Calculated properties

When the recoil ejection of Cl from the surface of HCl-modified Si(100) (3.4 HCl nm⁻² added to the bare p(2×2) buckled-dimer surface) (outermost Cl coordinated to 1 Si of the surface, one run after a 5.032 eV kick straight out along the normal, lateral cell area 1.18 nm², 0 K) is calculated with r2SCAN molecular dynamics, the kinetic energy of Cl along the surface normal at t = 10.18 fs is 4.08 eV, the kinetic energy of Cl along the surface normal at t = 22.54 fs is 2.74 eV, the kinetic energy of Cl along the surface normal at t = 37.94 fs is 1.65 eV, the kinetic energy of Cl along the surface normal at t = 55.54 fs is 0.97 eV, the kinetic energy of Cl along the surface normal at t = 79.74 fs is 0.61 eV and the kinetic energy of Cl along the surface normal at t = 108.34 fs is 0.47 eV.
We ran r2SCAN molecular dynamics on the recoil ejection of Cl from the surface of initially clean W(110) with 4.7 Cl atoms added per nm² (single trajectory, topmost Cl bonded to 3 W atoms of the slab and given 4.457 eV of kinetic energy along the outward normal, 0.85 nm² supercell, T = 0 K) and found that its kinetic energy of Cl along the surface normal at t = 10.52 fs is 3.83 eV, its kinetic energy of Cl along the surface normal at t = 23.13 fs is 2.79 eV, its kinetic energy of Cl along the surface normal at t = 38.07 fs is 1.94 eV, its kinetic energy of Cl along the surface normal at t = 52.86 fs is 1.40 eV, its kinetic energy of Cl along the surface normal at t = 73.99 fs is 0.98 eV and its kinetic energy of Cl along the surface normal at t = 98.76 fs is 0.75 eV.
We ran r2SCAN molecular dynamics on the recoil ejection of Cl from the surface of β-Si3N4(0001) with 6.0 NH2 and 6.0 NH per nm², then modified (added HCl: 0.7 per nm²) (kick along the outward normal to the Cl atom, which has no covalent bonds to the surface and is outermost, 1.50 nm² cell at 0 K, one trajectory after a recoil of 5.736 eV) and found that its kinetic energy of Cl along the surface normal at t = 10.3 fs is 5.51 eV, its kinetic energy of Cl along the surface normal at t = 19.3 fs is 5.10 eV, its kinetic energy of Cl along the surface normal at t = 28.3 fs is 4.67 eV, its kinetic energy of Cl along the surface normal at t = 38.8 fs is 4.24 eV and its kinetic energy of Cl along the surface normal at t = 49.3 fs is 3.90 eV.
When the recoil ejection of Cl from the surface of hydroxylated monoclinic HfO2(-111), with 2.3 terminal OH and 2.3 bridging OH per nm², then modified (OH replaced by Cl: 3.1 per nm²) (kick along the outward normal to the Cl atom, which has 2 Cl-Hf bonds to the surface and lies 0.28 Å below the highest atom, 1.31 nm² cell at 0 K, one trajectory after a recoil of 6.889 eV) is calculated with r2SCAN molecular dynamics (remark: the fragment may still share charge with the slab where its flight was stopped), the kinetic energy of Cl along the surface normal at t = 8.75 fs is 6.18 eV, the kinetic energy of Cl along the surface normal at t = 17.75 fs is 5.04 eV, the kinetic energy of Cl along the surface normal at t = 28.25 fs is 3.98 eV, the kinetic energy of Cl along the surface normal at t = 38.75 fs is 3.25 eV, the kinetic energy of Cl along the surface normal at t = 52.25 fs is 2.62 eV and the kinetic energy of Cl along the surface normal at t = 65.75 fs is 2.21 eV.